Simulation summary

HSE06 gives a neutral tellurium-on-selenium antisite (Te_Se) (site 1 of 3) in Pb6SSe3Te2 (space group P4mm, No. 99) (calculated in a cell of 24 atoms) a mean radial shift ⟨Δr⟩ of the defect's first neighbours (negative if inward) of 0.027 Å and a maximum host-atom displacement Δr_max of 0.133 Å.

r2SCAN predicts that a neutral missing calcium atom (V_Ca) (site 3 of 5) in SrCa11 (space group P4/mmm, No. 123) (calculated in a cell of 24 atoms) has a mean radial shift ⟨Δr⟩ of the defect's first neighbours (negative if inward) of -0.016 Å and a maximum host-atom displacement Δr_max of 0.050 Å.

r2SCAN gives a neutral missing tellurium atom (V_Te) (site 1 of 2) in Y6SbTe3S2 (space group C2/m, No. 12) (calculated in a cell of 36 atoms) a mean radial shift ⟨Δr⟩ of the defect's first neighbours (negative if inward) of -0.026 Å and a maximum host-atom displacement Δr_max of 0.048 Å.

r2SCAN gives a neutral missing calcium atom (V_Ca) in CaIn5O8 (space group F-43m, No. 216) (calculated in a cell of 56 atoms) a mean radial shift ⟨Δr⟩ of the defect's first neighbours (negative if inward) of 0.062 Å and a maximum host-atom displacement Δr_max of 0.062 Å.

PBEsol predicts that a neutral missing barium atom (V_Ba) in BaSrBiF2 (space group I4mm, No. 107) (calculated in a cell of 25 atoms) has a mean radial shift ⟨Δr⟩ of the defect's first neighbours (negative if inward) of 0.104 Å and a maximum host-atom displacement Δr_max of 0.434 Å.

r2SCAN gives a neutral Cu vacancy in LaNi4Cu (space group P-6m2) (36-atom cell) a mean radial shift ⟨Δr⟩ of the defect's first neighbours (negative if inward) of 0.004 Å and a maximum host-atom displacement Δr_max of 0.252 Å.

r²SCAN+D3(BJ) gives a neutral Pt vacancy (site 2 of 2) in Ti2Pt2S3Se5 (space group Pm) (24-atom cell) a mean radial shift ⟨Δr⟩ of the defect's first neighbours (negative if inward) of -0.151 Å and a maximum host-atom displacement Δr_max of 0.622 Å.

r2SCAN gives a neutral missing oxygen atom (V_O) (6-fold site) in Ba3Y2MoO9 (space group P-3m1, No. 164) (calculated in a cell of 30 atoms) a mean radial shift ⟨Δr⟩ of the defect's first neighbours (negative if inward) of 0.085 Å and a maximum host-atom displacement Δr_max of 0.289 Å.

r2SCAN predicts that a neutral missing palladium atom (V_Pd) in BaPd2Ge (space group P6_3/mmc, No. 194) (calculated in a cell of 32 atoms) has a mean radial shift ⟨Δr⟩ of the defect's first neighbours (negative if inward) of -0.040 Å and a maximum host-atom displacement Δr_max of 0.176 Å.

HSE06 predicts that a neutral Cd vacancy in Li2CdGeS4 (space group Pmn21) (32-atom cell) has a mean radial shift ⟨Δr⟩ of the defect's first neighbours (negative if inward) of -0.318 Å and a maximum host-atom displacement Δr_max of 0.964 Å.

r2SCAN predicts that a neutral missing vanadium atom (Va_V) in ScVO3 (space group Pnma, No. 62) (calculated in a cell of 40 atoms) has a mean radial shift ⟨Δr⟩ of the defect's first neighbours (negative if inward) of 0.152 Å and a maximum host-atom displacement Δr_max of 0.248 Å.

r2SCAN predicts that a neutral niobium-on-silicon antisite (Nb_Si) in ordered Nb2CSi0.5Sn0.5 (space group P-6m2, No. 187) (calculated in a cell of 32 atoms) has a mean radial shift ⟨Δr⟩ of the defect's first neighbours (negative if inward) of 0.111 Å and a maximum host-atom displacement Δr_max of 0.137 Å.

r2SCAN gives a neutral missing hydrogen atom (V_H) in CsNa2H2F (space group Immm, No. 71) (calculated in a cell of 30 atoms) a mean radial shift ⟨Δr⟩ of the defect's first neighbours (negative if inward) of 0.057 Å and a maximum host-atom displacement Δr_max of 0.064 Å.

r2SCAN predicts that a neutral missing phosphorus atom (V_P) (site 6 of 6) in ordered In0.5Al1.5BP3 (space group P3m1, No. 156) (calculated in a cell of 36 atoms) has a mean radial shift ⟨Δr⟩ of the defect's first neighbours (negative if inward) of -0.270 Å and a maximum host-atom displacement Δr_max of 0.362 Å.

r2SCAN gives a neutral missing selenium atom (V_Se) (next to 3 Cd and 1 Mg) in ordered Mg0.4Cd0.6S0.2Se0.8 (space group Imm2, No. 44) (calculated in a cell of 30 atoms) a mean radial shift ⟨Δr⟩ of the defect's first neighbours (negative if inward) of -0.325 Å and a maximum host-atom displacement Δr_max of 0.637 Å.

r²SCAN+D3(BJ) gives a neutral titanium-on-molybdenum antisite (Ti_Mo) in WTiMo2S8 (space group Imm2, No. 44) (calculated in a cell of 24 atoms) a mean radial shift ⟨Δr⟩ of the defect's first neighbours (negative if inward) of -0.004 Å and a maximum host-atom displacement Δr_max of 0.016 Å.